Calculations on Pb2BiNbO6 (space group P4/mmm) (fixed Ba2BiNbO6 cell) with PBE yield a density of states within about 0.2 eV of the Fermi level of 0.162 states/eV per atom. With r²SCAN, we obtain for ZrSi4CGe4 (space group Imm2) a density of states within about 0.2 eV of the Fermi level of 0.198 states/eV per atom. Calculations on alpha-scandium (at 3 GPa) with revPBE yield a density of states within about 0.2 eV of the Fermi level of 1.960 states/eV per atom and a mean Fermi velocity of 2.362 10⁵ m/s. With PBE, we obtain for FeCoPt2 (space group F-43m) a density of states within about 0.2 eV of the Fermi level of 1.048 states/eV per atom, a mean Fermi velocity of 2.670 10⁵ m/s, a spin polarisation near the Fermi level of -49.82 % and a largest spin moment on one atom of 3.040 μB. With LDA, we obtain for CuScF2Br2 (space group P4mm) a density of states within about 0.2 eV of the Fermi level of 0.152 states/eV per atom. With PBE, we obtain for Ta3AlC4 (space group Cmmm) a density of states within about 0.2 eV of the Fermi level of 0.269 states/eV per atom, a shear modulus (Hill average) of 195.9 GPa and a Young's modulus (Hill average) of 481.0 GPa. With PBE+D3(BJ), we obtain for Sb2Se (space group P4/nmm) a density of states within about 0.2 eV of the Fermi level of 0.443 states/eV per atom. With LDA, we obtain for Nb2AsP (space group Imm2) (+1% uniaxial strain along [100]) (remark: doubtful) a density of states within about 0.2 eV of the Fermi level of 0.184 states/eV per atom. With PBEsol, we obtain for B2 cobalt aluminide (space group Pm-3m) a density of states within about 0.2 eV of the Fermi level of 0.425 states/eV per atom, a mean Fermi velocity of 3.173 10⁵ m/s, a shear modulus (Hill average) of 117.5 GPa, a Young's modulus (Hill average) of 293.6 GPa, an elastic constant C11 of 300.9 GPa and an elastic constant C12 of 141.9 GPa. As measured, CoAl (Pm-3m) has a Young's modulus of 300 GPa. With PBEsol, we obtain for CdCu3S4 (space group P3m1) a density of states within about 0.2 eV of the Fermi level of 0.666 states/eV per atom. Calculations on HfGeN2 (space group P4/mmm) with RPBE yield a density of states within about 0.2 eV of the Fermi level of 0.350 states/eV per atom and a mean Fermi velocity of 6.884 10⁵ m/s. With PBE, we obtain for PdAuSn4Sb4 (space group C222) a density of states within about 0.2 eV of the Fermi level of 0.475 states/eV per atom. Calculations on a nanosheet of Mo2TiS3Se3 with GFN1-xTB (tight binding) yield a density of states within about 0.2 eV of the Fermi level of 1.061 states/eV per atom. Calculations on LaTiFe4Si4 (space group C2/m) (+1.5% strain applied along the [010] axis) with PBE yield a density of states within about 0.2 eV of the Fermi level of 0.897 states/eV per atom, an energy relative to the unstrained cell of 1.325 meV/atom and a uniaxial stress, positive in tension of 2.163 GPa. Calculations on AuCu3-type LuGa3 with SCAN yield a density of states within about 0.2 eV of the Fermi level of 0.355 states/eV per atom and a mean Fermi velocity of 8.321 10⁵ m/s. Calculations on MoGePt (space group I4mm) with PBE (remark: doubtful) yield a density of states within about 0.2 eV of the Fermi level of 0.202 states/eV per atom. With LDA, we obtain for 1T-platinum diselenide (space group P-3m1) ((0001) in-plane biaxial strain of +3%, no out-of-plane cell relaxation) a density of states within about 0.2 eV of the Fermi level of 0.259 states/eV per atom, an energy relative to the unstrained cell of 27.83 meV/atom and a mean in-plane stress, positive in tension of 7.224 GPa. With PBE, we obtain for Cs2AgAsCl6 (space group P4/mmm) (fixed Cs2AgSbCl6 cell) a density of states within about 0.2 eV of the Fermi level of 0.168 states/eV per atom. Calculations on ordered Hf0.25Ti0.75Si (space group Pmmm) with vdW-DF2 yield a density of states within about 0.2 eV of the Fermi level of 0.556 states/eV per atom. Calculations on Pb7Si (space group P3m1) with PBEsol yield a density of states within about 0.2 eV of the Fermi level of 0.383 states/eV per atom. With PBE, we obtain for PtNiS2 (space group Pmmm) (+1.5% equibiaxial strain in (001)) (remark: doubtful) a density of states within about 0.2 eV of the Fermi level of 0.224 states/eV per atom and a mean Fermi velocity of 2.327 10⁵ m/s. Calculations on ordered InP0.75As0.25 (space group R-3m) (-2.4% equibiaxial strain in (10-10)) with PBE yield a density of states within about 0.2 eV of the Fermi level of 0.507 states/eV per atom, an energy relative to the unstrained cell of 9.256 meV/atom and a mean in-plane stress, positive in tension of -2.899 GPa. Calculations on Sr2Hg4TlIn (space group R-3m) (-2.4% strain applied along the [0001] axis) with PBEsol yield a density of states within about 0.2 eV of the Fermi level of 0.462 states/eV per atom, an energy relative to the unstrained cell of 1.913 meV/atom and a uniaxial stress, positive in tension of -1.122 GPa. With PBEsol, we obtain for TaTiMoP3 (space group P3m1) a density of states within about 0.2 eV of the Fermi level of 0.383 states/eV per atom, a Drude plasma energy (mean over directions) of 1.966 eV, a Drude plasma energy (in the basal plane) of 1.739 eV, a Drude plasma energy (along c) of 2.355 eV, a resistivity times mean free path, ρλ (mean over directions) of 30.28 10⁻¹⁶ Ω m² and a resistivity times mean free path, ρλ (in the basal plane) of 37.65 10⁻¹⁶ Ω m². With PBE, we obtain for PdAu (space group Pm-3m) (fixed PdCu cell) a density of states within about 0.2 eV of the Fermi level of 0.519 states/eV per atom and a mean Fermi velocity of 5.843 10⁵ m/s. With LDA, we obtain for ordered Ge0.875Si0.125 (space group R3) a density of states within about 0.2 eV of the Fermi level of 0.171 states/eV per atom. Calculations on PtPd3Ni2Si3 (space group Amm2) with LDA (VWN) yield a density of states within about 0.2 eV of the Fermi level of 0.218 states/eV per atom. Calculations on Pt2Si3 (space group P63/mmc) (+0.8% equibiaxial strain in (0001)) with RPBE yield a density of states within about 0.2 eV of the Fermi level of 0.316 states/eV per atom, an energy relative to the unstrained cell of 1.961 meV/atom and a mean in-plane stress, positive in tension of 2.389 GPa. With PBEsol, we obtain for copper(II) sulfide (CuS) (space group P42/mmc) a density of states within about 0.2 eV of the Fermi level of 0.393 states/eV per atom and a mean Fermi velocity of 6.236 10⁵ m/s. Calculations on MoAg (space group Pmma) with r²SCAN yield a density of states within about 0.2 eV of the Fermi level of 0.771 states/eV per atom and a mean Fermi velocity of 4.082 10⁵ m/s. Calculations on Ga2AlNAs2 (space group P3m1) (+1.5% equibiaxial strain in (0001)) with PBEsol yield a density of states within about 0.2 eV of the Fermi level of 0.101 states/eV per atom. With PBE, we obtain for NiAgCu2In2 (space group P-6m2) a density of states within about 0.2 eV of the Fermi level of 0.327 states/eV per atom.